optB88-vdW on rev-vdW-DF2 geometries predicts that an ordered monolayer of the carboxylic acid C19H38O2 (R-COOH → RCOO* + H*, R = octadecyl, H* on a surface anion) on clean RuO₂(110) surface (packing density 3.4 molecules/nm², 2 per supercell) (remark: this kind of calculation missed its lab check; r2SCAN+rVV10's magnetism here may be an artefact; such changes were mostly too negative; noisy by about 0.05 eV; without spin, though the layer may be magnetic) has a work-function modification Δϕ due to the coating of -0.84 eV.
r²SCAN gives a Zn atom (bonded to 4 O; 2.54 Å from the defect) at interstitial H (charge +1; as a hydroxyl; nearest metals Zn at 2.4 Å, Zn at 2.5 Å, In at 2.7 Å, In at 2.7 Å and Zn at 3.0 Å) in amorphous InZnO_x (In/Zn = 1/2) (remark: not checked against measurements; a learned potential made the glass; without the cell's charged background, about 0.2 eV higher per unit of positive charge; with the core hole its sign may differ) a Zn 1s binding energy shift without final-state effects, relative to the Zn average in the defect-free film of 0.12 eV and an initial-state contribution to the Zn 1s binding energy shift, referenced to the same atom with no defect present of 0.35 eV.
DD-PBE0 on HSE06 geometries predicts that Ti_{Al} in wurtzite AlN (charge -1, spin 1, about C3v symmetry, nucleus: Al with 4 N at 1.83 to 1.90 Å, 3.15 Å from the atom with the most spin, mean of 6 alike) (remark: the isotropic part lacks core polarization) has an isotropic hyperfine parameter a for ²⁷Al of 8.39 MHz and a ²⁷Al dipolar hyperfine coupling b (A_∥ = a_iso + 2b) of 0.66 MHz.
r2SCAN ΔSCF on r2SCAN+rVV10 geometries predicts that a surface Si atom (bonded to 3 Co and Si, and to I and Ti of the adsorbate; level with the adsorbate-free surface's top heavy atom) beside intact adsorbed TiI4 on uncovered (111) face of CoSi₂ with a terminal silicon–cobalt–silicon trilayer (areal coverage of 0.91 per square nanometer) (remark: its lab check passed, but had no case like this; partly dissociated, with a bond stretched by over 18%; at best metastable, as a reacted form is lower) has a Si 2p3/2 binding energy (referenced to the Fermi level, calibrated to one measured line) of 99.20 eV, a ΔE_B(Si 2p3/2) relative to the substrate line of -0.19 eV, an initial-state contribution to the Si 2p3/2 core-level shift relative to the substrate peak of 0.01 eV and a final-state (screening) contribution to the Si 2p3/2 binding energy shift from the substrate line of -0.20 eV.